triclinic C<sub>12</sub>H<sub>24</sub>Ba<sub>2</sub>Cl<sub>2</sub>N<sub>4</sub>NiO<sub>18</sub> (P-1); r2SCAN+U+rVV10; number of electrons in occupied 2p states per O atom: 4.9; mean energy of the filled oxygen 2p states measured from the valence band edge: -3.62 eV; number of electrons in occupied 2p states per N atom: 3.3; mean energy of the filled nitrogen 2p states measured from the valence band edge: -4.46 eV; number of electrons in occupied 1s states per H atom: 0.4; mean energy of the filled hydrogen 1s states measured from the valence band edge: -6.77 eV
monoclinic In<sub>5</sub>IBr<sub>4</sub> (C2/m); r2SCAN+rVV10; mean Bader charge on indium atoms: 0.67 e; mean Bader charge on iodine atoms: -0.59 e; mean Bader charge on bromine atoms: -0.69 e
monoclinic C<sub>10</sub>H<sub>14</sub>O<sub>4</sub> (C2); r2SCAN+rVV10; ΔH<sub>f</sub>: -0.3 eV per atom
orthorhombic CaAg<sub>3</sub>F<sub>6</sub> (Cmmm); r²SCAN; number of electrons in occupied 4d states per Ag atom: 9.7; mean energy of the filled silver 4d states measured from the valence band edge: -1.75 eV; number of electrons in occupied 2p states per F atom: 5.7; mean energy of the filled fluorine 2p states measured from the valence band edge: -3.87 eV
cuprosklodowskite (CuU<sub>2</sub>Si<sub>2</sub>O<sub>10</sub>(OH)<sub>2</sub>·6H<sub>2</sub>O); r2SCAN+U; magnetic moment on the copper atom: 0.77 μ_B
orthorhombic elemental sulfur (S) (C222<sub>1</sub>); r2SCAN+rVV10; elastic stiffness constant C<sub>11</sub>: 29.3 GPa; elastic stiffness constant C<sub>12</sub>: 2.5 GPa; elastic stiffness constant C<sub>13</sub>: -1.4 GPa; elastic stiffness constant C<sub>22</sub>: 17.2 GPa; elastic stiffness constant C<sub>23</sub>: 14.4 GPa; elastic stiffness constant C<sub>33</sub>: 26.7 GPa
monoclinic Na<sub>2</sub>SrThBr<sub>8</sub> (P2/m); r2SCAN+rVV10; energy separation between the two highest valence bands: 0.11 eV
monoclinic KEuSiSe<sub>4</sub> (P2<sub>1</sub>/m); r2SCAN+rVV10; magnetic moment per atom: 0.0 Bohr magnetons per atom
monoclinic MgIn<sub>2</sub> (C2/m); r²SCAN; ε<sub>2</sub> at 0.5 eV excluding the intraband (Drude) term: 172; ε<sub>2</sub> at 0.75 eV excluding the intraband (Drude) term: 84; ε<sub>2</sub> at 1 eV excluding the intraband (Drude) term: 68; ε<sub>2</sub> at 1.25 eV excluding the intraband (Drude) term: 51; ε<sub>2</sub> at 1.5 eV excluding the intraband (Drude) term: 32; ε<sub>2</sub> at 2 eV excluding the intraband (Drude) term: 13
rhombohedral Mn<sub>3</sub>PdS<sub>6</sub> (R-3); r²SCAN; magnetic moment per atom: 0.0 Bohr magnetons per atom
triclinic CuFeP<sub>2</sub>O<sub>7</sub> (P1); HSE06; calculated direct band gap: 0.72 eV
Nb2PtZn (Pmmm); r²SCAN; V<sub>zz</sub>(Nb): 2.87 ×10²¹ V/m²; EFG asymmetry parameter η at the Nb site: 0.09; absolute value of the nuclear quadrupole coupling constant of niobium: 22.2 MHz; highest nuclear quadrupole resonance frequency of niobium: 3.70 MHz; V<sub>zz</sub>(Zn): -4.41 ×10²¹ V/m²; EFG asymmetry parameter η at the Zn site: 0.35
tetragonal YSc<sub>2</sub>Ir<sub>3</sub> (P4/mmm); r²SCAN; orbital-resolved DOS at E<sub>F</sub> for Y 4d (eV⁻¹ per Y atom): 0.19; orbital-resolved DOS at E<sub>F</sub> for Sc 3d (eV⁻¹ per Sc atom): 0.12; orbital-resolved DOS at E<sub>F</sub> for Ir 5d (eV⁻¹ per Ir atom): 0.30
tetragonal TiNb<sub>3</sub>Mn<sub>4</sub> (P4/mmm); r²SCAN; mean Bader charge on titanium atoms: 1.22 e; mean Bader charge on niobium atoms: 0.69 e; mean Bader charge on manganese atoms: -0.83 e
tetragonal Y<sub>2</sub>Pd<sub>2</sub>Bi (P4/mbm); r²SCAN; reflectance at a wavelength of 450 nm: 52 %; reflectance at a wavelength of 550 nm: 51 %; reflectance at a wavelength of 633 nm: 52 %; reflectance at a wavelength of 650 nm: 52 %
BiVO4 (Pbcn); r2SCAN shifted to the HSE06 gap; direct absorption onset at α = 1 μm⁻¹: 3.73 eV; calculated absorption onset relative to the band gap: 0.00 eV; direct absorption onset at α = 10 μm⁻¹: 3.79 eV; α at 589 nm (direct transitions only): 0.00 per μm; ideal solar cell efficiency η (thickness L = 0.5 μm, direct absorption): 0.4 %